Computed values

Crystal	Symmetry	System	Theory	Remark	Result
SrAl2HfO6	No. 155	-	DFT (LDA)	doubtful: it includes the strain energy of another functional's geometry	energy of formation -3.64 eV per atom
Ba2TiSnO6	No. 38	[001] axis strained uniaxially by +1.6%	PET-MAD-S 1.6 (machine-learned potential)	-	volume 13.8 Å³ per atom
ordered W0.5Mo0.5Te2	No. 187	-	rev-vdW-DF2	-	mean electron mass 0.46 electron masses
TaZr2TiSi8	No. 38	-	DFT (r2SCAN)	-	density 5.639 g/cm³; mean distance to the nearest neighbour 2.531 Å; lattice constant a 7.255 Å; lattice constant b 3.604 Å; lattice constant c 14.32 Å; mean distance from the Ta site to its 10 nearest neighbours 2.707 Å